DFT results

Formula, System, Functional, Remark, Result
clean W(110) surface, "reaction Mo(PhEt)2 → C16H19Mo* + H* (by C-H scission; Mo(PhEt)2 = bis(ethylbenzene)molybdenum) at a full inhibitor layer of bis(dimethylamino)dimethylsilane (bound by SiMe2(NMe2)2 → SiC4H12N* + C2H6N*; 1.3 per nm²), less one molecule per cell,, 1.48 nm² surface unit cell, gas-phase pressure of 10 Pa", transition-state theory on rev-vdW-DF2//r2SCAN+rVV10, not checked against measurements; crowded by its periodic images; with estimated vibrations, Arrhenius activation energy of the reaction from the adsorbed state at 250 °C 0.46 eV; log10(k/s⁻¹) from the adsorbed state at 250 °C 8.7
methylated a-SiO₂ (SiOCH model) with 2.8 Si-CH₃ and 1.4 OH per nm², "reaction O-H* + AsH3 → O-AsH2* + H2, 1.45 nm² surface unit cell, gas-phase pressure of 10 Pa", transition-state theory on optB88-vdW//r2SCAN+rVV10, r2SCAN+rVV10 missed its lab check on sticking probabilities; one patch of a glass that a learned potential made; the slab may have a lower form, Arrhenius activation energy of the reaction from the adsorbed state at 250 °C 2.40 eV; log10(k/s⁻¹) from the adsorbed state at 250 °C -12.2; log10 of the back-reaction rate constant in s⁻¹ at 250 °C -9.1; log10 of the reaction probability at 250 °C -23.2
Ru(0001) with 1 ML of H in fcc hollow sites, "reaction Ru(EtCp)2 → C14H17Ru* + H* (by C-H scission; Ru(EtCp)2 = bis(ethylcyclopentadienyl)ruthenium), 1.01 nm² surface unit cell, gas-phase pressure of 10 Pa", transition-state theory on optB88-vdW//r2SCAN+rVV10, r2SCAN+rVV10 missed its lab check on sticking probabilities; another reaction may be faster, Arrhenius activation energy of the reaction from the adsorbed state at 250 °C 1.71 eV; log10(k/s⁻¹) from the adsorbed state at 250 °C -4.4; log10 of the back-reaction rate constant in s⁻¹ at 250 °C 12.9; log10 of the reaction probability at 250 °C -11.9
a-Al₂O₃ slab with 7.2 surface OH per nm², "reaction PH3 → PH2* + H* (with the H going to the surface's O), 1.11 nm² surface unit cell, gas-phase pressure of 10 Pa", transition-state theory on HSE06-D3(BJ)//r2SCAN+rVV10, r2SCAN+rVV10 missed its lab check on sticking probabilities; includes a surface proton's move; one patch of a glass that a learned potential made; other bonds change too; the slab has a lower form, "Arrhenius activation energy of the reaction from the adsorbed state at 250 °C 1.28 eV; log10(k/s⁻¹) from the adsorbed state at 250 °C -0.1; base-10 logarithm of the per-site forward rate in s⁻¹ at 250 °C, assuming no reverse reaction -5.8"
amorphous Si₃N₄ with 4.3 NH₂ and 4.3 NH per 100 Å² of surface, "reaction Ru(tmm)(CO)3 → Ru(tmm)(CO)2* + CO (Ru(tmm)(CO)3 = tricarbonyl(trimethylenemethane)ruthenium) at a full inhibitor layer of CF3COOH (bound by CF3COOH + NH2* → C2O2F3* + NH3; 3.4 per nm²), less one molecule per cell,, 1.16 nm² surface unit cell, gas-phase pressure of 10 Pa", transition-state theory on r2SCAN+rVV10, not checked against measurements; an unconfirmed saddle; its edge-sharing tetrahedra may be unusually reactive; one patch of a glass that a learned potential made; the slab has a lower form; with estimated vibrations, Arrhenius activation energy of the reaction from the adsorbed state at 250 °C 1.86 eV; log10 of the pre-exponential factor for the reaction from the adsorbed state in s⁻¹ at 250 °C 13.5; log10(k/s⁻¹) from the adsorbed state at 250 °C -4.5; log10 of the back-reaction rate constant in s⁻¹ at 250 °C 7.8; log10 of the reaction probability at 250 °C -15.7
a-HfO₂ slab with 6.7 surface OH per nm², "reaction Hf(NO3)4 → Hf(NO3)3* + NO3*, 1.19 nm² surface unit cell, gas-phase pressure of 10 Pa", transition-state theory on r2SCAN+rVV10, "this method missed its lab check on sticking probabilities; a higher saddle may lie on the way; a lower, reacted state exists; one patch of a glass that a learned potential made", "Arrhenius activation energy of the reaction from the adsorbed state at 250 °C 0.27 eV; log10 of the pre-exponential factor for the reaction from the adsorbed state in s⁻¹ at 250 °C 13.8; log10(k/s⁻¹) from the adsorbed state at 250 °C 11.2; log10 of the back-reaction rate constant in s⁻¹ at 250 °C 7.9; base-10 logarithm of the per-site forward rate in s⁻¹ at 250 °C, assuming no reverse reaction 4.0"
bare Cu(111), "reaction HfCl4 → HfCl3* + Cl* at a full inhibitor layer of diethyl sulfide (bound by Et2S → C4H9S* + ½ H2; 2.7 per nm²), 1.48 nm² cell, gas at 10 Pa", transition-state theory on optB88-vdW//r2SCAN+rVV10, "not checked against measurements; a higher saddle may lie on the way; the inhibitors move aside, over an unknown barrier; with estimated vibrations", "Arrhenius activation energy of the reaction from the adsorbed state at 250 °C 0.42 eV; log10(k/s⁻¹) from the adsorbed state at 250 °C 9.1; log10 of the back-reaction rate constant in s⁻¹ at 250 °C 11.7; base-10 logarithm of the per-site forward rate in s⁻¹ at 250 °C, assuming no reverse reaction 3.7"